First-principles data

Calculations on H2 adsorbed on bare monoclinic HfO2(-111) (coverage 0.76 per nm², intact) with r²SCAN+rVV10 yield a shortest bond from adsorbate H to surface Hf of 2.48 Å and a largest change in H-H bond length on adsorption of 0.011 Å.